First-principles data

Compound & Symmetry & Functional & Result \\
\hline
CrTiTaO$_6$ & P$\bar{3}$1c & r2SCAN+U & magnitude of the spin contribution to the chromium magnetic moment in the presence of SOC 2.49 Bohr magnetons \\
Ta$_4$Co$_2$C & Fd$\bar{3}$m & DFT (r2SCAN) & magnitude of the spin contribution to the cobalt magnetic moment in the presence of SOC 1.38 Bohr magnetons; total spin moment (SOC included) 3.24 μB per formula unit \\
RbK2PuI6 & R3 & r2SCAN+rVV10 & magnitude of the spin contribution to the plutonium magnetic moment in the presence of SOC 4.76 Bohr magnetons; total spin moment (SOC included) 4.87 μB per formula unit \\
K3AcNp2Se6 & C2/m & r2SCAN+rVV10 & magnitude of the spin contribution to the neptunium magnetic moment in the presence of SOC 3.62 Bohr magnetons; total spin moment (SOC included) 7.75 μB per formula unit \\
Ti3VIr6 & P21/m & DFT (r2SCAN) & magnitude of the spin contribution to the vanadium magnetic moment in the presence of SOC 0.91 Bohr magnetons \\
Cm$_4$Rh$_3$Cu & Pmm2 & DFT (r2SCAN) & magnitude of the Cm spin magnetic moment with spin-orbit coupling 6.60 Bohr magnetons \\
Ba$_4$UPu$_3$O$_{12}$ & P$\bar{1}$ & r2SCAN+U & magnitude of the spin contribution to the uranium magnetic moment in the presence of SOC 0.86 Bohr magnetons; total spin moment (SOC included) 13.48 μB per formula unit \\
K$_3$Ag$_2$NpCl$_9$ & P$\bar{3}$m1 & r2SCAN+U & magnitude of the spin contribution to the neptunium magnetic moment in the presence of SOC 2.79 Bohr magnetons \\
Fe2Rh3Ir4 & C2/m & DFT (r2SCAN) & magnitude of the spin contribution to the iron magnetic moment in the presence of SOC 3.28 Bohr magnetons \\
Li$_2$PaIrO$_6$ & R$\bar{3}$ & DFT (r2SCAN) & magnitude of the spin contribution to the iridium magnetic moment in the presence of SOC 0.70 Bohr magnetons \\
FrCoCl$_3$ & P6$_3$/mmc & r2SCAN+U+rVV10 & magnitude of the spin contribution to the cobalt magnetic moment in the presence of SOC 2.66 Bohr magnetons \\
NiPt2 & P-3m1 & DFT (r2SCAN) & magnitude of the spin contribution to the nickel magnetic moment in the presence of SOC 1.14 Bohr magnetons; magnitude of the spin contribution to the platinum magnetic moment in the presence of SOC 0.17 Bohr magnetons \\